SbP3O9 (#9), electrons as charge carriers by r2SCAN + SOC => Seebeck coefficient α for a doping density of 1e+18/cm³ at 900 K -718 uV/K, Seebeck coefficient α for a doping density of 1e+19/cm³ at 900 K -520 uV/K, Seebeck coefficient α for a doping density of 1e+20/cm³ at 900 K -322 uV/K, Seebeck coefficient α for a doping density of 1e+21/cm³ at 900 K -125 uV/K
yttrium copper scandium telluride YCu2ScTe4 (#10), hole carriers by HSE06 + SOC => Seebeck coefficient α for a doping density of 1e+18/cm³ at 900 K 191 uV/K, Seebeck coefficient α for a doping density of 1e+19/cm³ at 900 K 328 uV/K, Seebeck coefficient α for a doping density of 1e+20/cm³ at 900 K 174 uV/K
trilithium heptaphosphide (Li3P7) (#19), hole carriers by HSE06 + SOC => Seebeck coefficient α for a doping density of 1e+18/cm³ at 900 K 694 uV/K, Seebeck coefficient α for a doping density of 1e+19/cm³ at 900 K 495 uV/K, Seebeck coefficient α for a doping density of 1e+20/cm³ at 900 K 298 uV/K, Seebeck coefficient α for a doping density of 1e+21/cm³ at 900 K 112 uV/K
calcium metaborate dihydrate (CaB2O2(OH)4) (#15), hole carriers by HSE06 + SOC => Seebeck coefficient α for a doping density of 1e+18/cm³ at 900 K 830 uV/K, Seebeck coefficient α for a doping density of 1e+19/cm³ at 900 K 631 uV/K, Seebeck coefficient α for a doping density of 1e+20/cm³ at 900 K 433 uV/K, Seebeck coefficient α for a doping density of 1e+21/cm³ at 900 K 236 uV/K
scandium aluminum fluoride Sc2AlF9 (#164), electrons as charge carriers by HSE06 + SOC => Seebeck coefficient α for a doping density of 1e+18/cm³ at 900 K -899 uV/K, Seebeck coefficient α for a doping density of 1e+19/cm³ at 900 K -701 uV/K, Seebeck coefficient α for a doping density of 1e+20/cm³ at 900 K -502 uV/K, Seebeck coefficient α for a doping density of 1e+21/cm³ at 900 K -303 uV/K
rubidium cadmium gold sulfide RbCdAuS2 (#54), electrons as charge carriers by r2SCAN + SOC => Seebeck coefficient α for a doping density of 1e+18/cm³ at 900 K -594 uV/K, Seebeck coefficient α for a doping density of 1e+19/cm³ at 900 K -397 uV/K, Seebeck coefficient α for a doping density of 1e+20/cm³ at 900 K -211 uV/K, Seebeck coefficient α for a doping density of 1e+21/cm³ at 900 K -76 uV/K
calcium magnesium pyrophosphate (CaMgP2O7) (#2), hole carriers by HSE06 + SOC (remark: The holes are so heavy that they may hop rather than move in bands, which the calculation assumes) => Seebeck coefficient α for a doping density of 1e+18/cm³ at 900 K 789 uV/K, Seebeck coefficient α for a doping density of 1e+19/cm³ at 900 K 591 uV/K, Seebeck coefficient α for a doping density of 1e+20/cm³ at 900 K 392 uV/K, Seebeck coefficient α for a doping density of 1e+21/cm³ at 900 K 188 uV/K
rubidium calcium arsenide RbCaAs (#129), hole carriers by HSE06 + SOC => Seebeck coefficient α for a doping density of 1e+18/cm³ at 900 K 854 uV/K, Seebeck coefficient α for a doping density of 1e+19/cm³ at 900 K 656 uV/K, Seebeck coefficient α for a doping density of 1e+20/cm³ at 900 K 457 uV/K, Seebeck coefficient α for a doping density of 1e+21/cm³ at 900 K 258 uV/K